gaseous Hf(OSi(OSiH3)2(cyclo[CHCHCHCHCH]))Cl3 was studied in ωB97X-D3(BJ), where its permanent electric dipole moment (μ) equals 3.51 D.

an isolated pair of neutral Be and Os atoms (lowest electronic state found, positive if the Os end is positive) was studied in scalar-relativistic r2SCAN, where its dipole moment with the atoms 0.15 Å apart equals 0.73 D, its dipole moment with the atoms 0.2 Å apart equals 0.90 D, its dipole moment with the atoms 0.25 Å apart equals 1.10 D, its dipole moment with the atoms 0.3 Å apart equals 1.31 D, its dipole moment with the atoms 0.35 Å apart equals 1.48 D and its dipole moment with the atoms 0.4 Å apart equals 1.61 D.

gaseous GeH3(NEtMe) (name: (ethylmethylamino)germane) was studied in ωB97M-V without VV10//ωB97X-D3(BJ), where its magnitude of the dipole moment equals 0.51 D.

Within rev-vdW-DF2, gaseous Ta4Cl16F4 (from the crystal with space group I-4, 1 formula unit per primitive cell) is found to have a net dipole moment of 0.03 D, a lowest harmonic vibrational frequency of 14 cm^-1, a mean bond length ⟨d(Ta–Cl)⟩ of 2.292 Å and a mean bond length ⟨d(Ta–F)⟩ of 2.092 Å.

gaseous RuH2(Me-amd)2(CO) (Me-amd: N,N'-dimethylacetamidinate) was studied in ωB97X-D3(BJ) (remark: a species has a lower, rearranged form), where its permanent electric dipole moment (μ) equals 4.53 D.

Within ωB97M-V without VV10//ωB97X-D3(BJ), gaseous NbFCl4 (name: tetrachlorofluoroniobium) is found to have a magnitude of the dipole moment of 0.14 D.

Within ωB97M-V without VV10//ωB97X-D3(BJ), gaseous CdMe2 (name: dimethylcadmium) is found to have a magnitude of the dipole moment of 0.00 D.

gaseous SnBr2I (name: dibromoiodotin) was studied in ωB97M-V without VV10//ωB97X-D3(BJ), where its magnitude of the dipole moment equals 1.60 D.

an isolated F⁰–Tl⁰ atom pair (lowest electronic state located, positive if the negative end points away from Tl) was studied in scalar-relativistic r2SCAN, where its dipole moment with the atoms 0.25 Å apart equals -1.88 D, its dipole moment with the atoms 0.3 Å apart equals -3.15 D, its dipole moment with the atoms 0.35 Å apart equals -3.36 D, its dipole moment with the atoms 0.4 Å apart equals 1.21 D, its dipole moment with the atoms 0.45 Å apart equals 1.47 D and its dipole moment with the atoms 0.5 Å apart equals 2.08 D.

gaseous Zr(C13H14)(OMe)(Me) (C13H14 has SMILES CC(C)(c1ccc[cH-]1)c1ccc[cH-]1) (from the crystal with space group P21/c, 4 formula units per primitive cell) was studied in rev-vdW-DF2, where its net dipole moment equals 1.70 D, its mean bond length ⟨d(Zr–O)⟩ equals 1.943 Å and its mean bond length ⟨d(Zr–C)⟩ equals 2.520 Å.

Within PBE0-D3(BJ), gaseous LaCl3(OH2) is found to have a magnitude of the dipole moment of 3.15 D, a HOMO energy level of -8.60 eV, a calculated E_gap (HOMO-LUMO) of 6.81 eV, an E_ZPE of 71.3 kJ mol⁻¹, an entropy at 298 K and standard pressure of 420 J/(mol K) and a harmonic vibrational frequency of the most intense IR band of 403 cm^-1.

Within PBE0-D3(BJ), gaseous ReO3(OMe) is found to have a magnitude of the dipole moment of 4.14 D, a HOMO energy level of -9.52 eV, a calculated E_gap (HOMO-LUMO) of 6.84 eV, an E_ZPE of 136.7 kJ mol⁻¹, an entropy at 298 K and standard pressure of 365 J/(mol K) and a harmonic vibrational frequency of the most intense IR band of 1023 cm^-1.

gaseous BCl2 (name: boron dichloride) was studied in ωB97M-V without VV10//ωB97X-D3(BJ), where its magnitude of the dipole moment equals 0.27 D.

Within ωB97M-V without VV10//ωB97X-D3(BJ), gaseous Ti(NEtMe)2 (name: bis(ethylmethylamido)titanium) is found to have a magnitude of the dipole moment of 1.12 D.

Within PBE0-D3(BJ), gaseous SiH3(nPr) is found to have a magnitude of the dipole moment of 0.91 D, a HOMO energy level of -8.49 eV, a calculated E_gap (HOMO-LUMO) of 8.31 eV, an E_ZPE of 310.6 kJ mol⁻¹, an entropy at 298 K and standard pressure of 328 J/(mol K) and a harmonic vibrational frequency of the most intense IR band of 2208 cm^-1.

gaseous CO2 was studied in PBE0-D3(BJ), where its μ_D equals 0.00 D, its HOMO energy level equals -10.71 eV, its calculated ΔE_HOMO-LUMO equals 10.37 eV, its ZPVE equals 31.2 kJ mol⁻¹ and its entropy S°(T) at T = 298 K equals 213 J/(mol K).

Within ωB97X-D3(BJ), gaseous RuH(CH3O)(tmm)(CO)2 (tmm: trimethylenemethane) (remark: a species has a lower, rearranged form) is found to have a permanent electric dipole moment (μ) of 2.64 D.

gaseous SiCl2(PMe3) was studied in PBE0-D3(BJ), where its magnitude of the dipole moment equals 6.74 D, its HOMO energy level equals -5.93 eV, its calculated E_gap (HOMO-LUMO) equals 5.34 eV, its E_ZPE equals 309.2 kJ mol⁻¹, its entropy at 298 K and standard pressure equals 441 J/(mol K) and its harmonic vibrational frequency of the most intense IR band equals 977 cm^-1.

Within ωB97M-V without VV10//ωB97X-D3(BJ), gaseous Mo(OH)2 (name: dihydroxomolybdenum) is found to have a magnitude of the dipole moment of 2.03 D.

Within ωB97X-D3(BJ), gaseous Rh(CH3O)(cod) (cod: 1,5-cyclooctadiene) is found to have a permanent electric dipole moment (μ) of 2.54 D.

gaseous Hf(OC6H5)I3 was studied in ωB97X-D3(BJ), where its permanent electric dipole moment (μ) equals 2.50 D.

gaseous ZrC14H28O5, the monomer of Zr2(acac)2(OiPr)6 (from the crystal with space group P-1, 1 formula unit per primitive cell) was studied in rev-vdW-DF2, where its net dipole moment equals 2.57 D and its lowest harmonic vibrational frequency equals 10 cm^-1.

Within scalar-relativistic r2SCAN, an isolated B⁰–Ba⁰ atom pair (lowest electronic state located, positive if the negative end points away from Ba) is found to have a dipole moment with the atoms 1 Å apart of 1.46 D, a dipole moment with the atoms 1.1 Å apart of 2.26 D, a dipole moment with the atoms 1.2 Å apart of 3.12 D, a dipole moment with the atoms 1.3 Å apart of 3.90 D, a dipole moment with the atoms 1.4 Å apart of 6.93 D and a dipole moment with the atoms 1.5 Å apart of 6.91 D.

Within PBE0-D3(BJ), gaseous SeH(SiH3) is found to have a magnitude of the dipole moment of 0.80 D, a HOMO energy level of -7.09 eV, a calculated E_gap (HOMO-LUMO) of 6.53 eV, an E_ZPE of 85.6 kJ mol⁻¹, an entropy at 298 K and standard pressure of 287 J/(mol K) and a harmonic vibrational frequency of the most intense IR band of 905 cm^-1.